First-principles data

- Al(C2H5)2(EtCp) adsorbed on Al-terminated NiAl(100): rev-vdW-DF2 (remark: an adsorbate's ring lies on the surface, and has nearly left its metal; some starts fell apart, so it may be short-lived) nearest-neighbor distance from adsorbate Al to surface Al 2.65 Å, nearest-neighbour C_ads–Al_surf distance 2.03 Å, longest aluminum-carbon bond length in the adsorbate 2.44 Å, longest intra-adsorbate C-C bond length 1.57 Å
- AlH(CH3)2 adsorbed on Al-terminated γ-TiAl(110) precovered with 3.7 CH3CH(CH3)O per nm², 1.37 nm² cell: rev-vdW-DF2 (remark: an adsorbed state may be short-lived; the search may have missed a lower arrangement of the layer) nearest-neighbor distance from adsorbate Al to surface Al 3.14 Å, nearest-neighbour H_ads–Al_surf distance 1.73 Å, longest aluminum-carbon bond length in the adsorbate 1.99 Å, Al–H bond length in the adsorbate 1.67 Å
- AlH(N(CH₃)₂)2 adsorbed on Ni₂Al₃(101̄1) terminated by aluminum: rev-vdW-DF2 nearest-neighbor distance from adsorbate Al to surface Al 2.56 Å, nearest-neighbour N_ads–Al_surf distance 2.02 Å, longest aluminum-nitrogen bond length in the adsorbate 2.01 Å, longest carbon-nitrogen bond length in the adsorbate 1.49 Å, Al–H bond length in the adsorbate 1.61 Å
- Al(N(CH3)2)2Cl adsorbed on Al/Cu-terminated η2-CuAl(001) (axes b < c < a): rev-vdW-DF2 nearest-neighbor distance from adsorbate Al to surface Al 2.56 Å, nearest-neighbour N_ads–Al_surf distance 2.01 Å, Al–N bond length in the adsorbate 2.00 Å, C–N bond length in the adsorbate 1.49 Å, Al–Cl bond length in the adsorbate 2.18 Å